DFT results

With HSE06, we obtain for the (11-20) face of La2BiTe in R-3m (6.9 Å thin film) a WF of 3.15 eV.